C2In2TiV3 (P3m1, no. 156) by MVS -> calculated band gap 0.00 eV